Calculated properties

With HSE06, we obtain for ordered Na0.5Li0.5Te0.5S1.5 (P2_1/c) a calculated direct band gap of 2.29 eV and a calculated band gap in the presence of spin-orbit coupling of 2.26 eV.
With HSE06, we obtain for SiC (I4cm) a calculated direct band gap of 3.75 eV, a density of 2.89 g cm⁻³ and an energy relative to competing phases of 200 meV/atom. Experiment gives SiC (cubic, F-43m) a smallest direct gap of 6.0 eV (300 K). Experiment gives SiC (phase not stated) a density of 3.21 g/cm³ (300 K).
With HSE06, we obtain for ThCuKSeS$_{2}$ (Cmcm) a calculated direct band gap of 2.82 eV, a calculated band gap in the presence of spin-orbit coupling of 2.80 eV, a density of 4.91 g cm⁻³ and an energy relative to competing phases of 1 meV/atom.
Calculations on AlFeNa$_{2}$O$_{4}$ (C222$_{1}$) with r²SCAN+U yield a calculated direct band gap of 3.66 eV.